formula; system; functional; remark; solution energy E_sol (gas-phase reference, negative = bound) [eV]
amorphous SiO2 of low density; one Xe atom, at one cell's lowest site, centred 3.59 Å from the nearest atom of the undisturbed glass, closest contact Xe to O 3.61 Å; rev-vdW-DF2 on r2SCAN+rVV10 geometries; "not checked against measurements; the glass is a bond-switching model"; -0.36